{"formula": "gaseous Hf(vinyl)(OMe)3", "case": "name: trimethoxo(vinyl)hafnium", "xc": "binary-encounter-Bethe (BEB) theory on G0W0 levels//ωB97X-D3(BJ)", "remark": "not checked against measurements", "total electron impact ionisation cross-section at 10 eV [Å²]": 0.138, "total electron impact ionisation cross-section at 12 eV [Å²]": 1.34, "total electron impact ionisation cross-section at 15 eV [Å²]": 3.77, "total electron impact ionisation cross-section at 20 eV [Å²]": 9.10, "total electron impact ionisation cross-section at 30 eV [Å²]": 16.7, "total electron impact ionisation cross-section at 50 eV [Å²]": 23.2}
{"formula": "gaseous BPhCl2", "case": "name: dichloro(phenyl)borane", "xc": "binary-encounter-Bethe (BEB) theory on Hartree-Fock orbitals with an ωB97M-V threshold", "remark": "not checked against measurements", "total electron impact ionisation cross-section at 10 eV [Å²]": 0.131, "total electron impact ionisation cross-section at 12 eV [Å²]": 0.786, "total electron impact ionisation cross-section at 15 eV [Å²]": 2.59, "total electron impact ionisation cross-section at 20 eV [Å²]": 6.77, "total electron impact ionisation cross-section at 30 eV [Å²]": 13.0, "total electron impact ionisation cross-section at 50 eV [Å²]": 18.4}
{"formula": "gaseous ScEt2(OH)", "case": "name: diethyl(hydroxo)scandium", "xc": "binary-encounter-Bethe (BEB) theory on G0W0 levels//ωB97X-D3(BJ)", "remark": "not checked against measurements", "total electron impact ionisation cross-section at 10 eV [Å²]": 0.670, "total electron impact ionisation cross-section at 12 eV [Å²]": 1.54, "total electron impact ionisation cross-section at 15 eV [Å²]": 3.65, "total electron impact ionisation cross-section at 20 eV [Å²]": 7.88, "total electron impact ionisation cross-section at 30 eV [Å²]": 13.7, "total electron impact ionisation cross-section at 50 eV [Å²]": 18.2}
{"formula": "gaseous AuCl(NH3)", "case": "name: amminechlorogold", "xc": "binary-encounter-Bethe (BEB) theory on G0W0 levels//ωB97X-D3(BJ)", "remark": "not checked against measurements", "total electron impact ionisation cross-section at 10 eV [Å²]": 0.263, "total electron impact ionisation cross-section at 12 eV [Å²]": 1.34, "total electron impact ionisation cross-section at 15 eV [Å²]": 3.54, "total electron impact ionisation cross-section at 20 eV [Å²]": 6.60, "total electron impact ionisation cross-section at 30 eV [Å²]": 10.7, "total electron impact ionisation cross-section at 50 eV [Å²]": 13.9}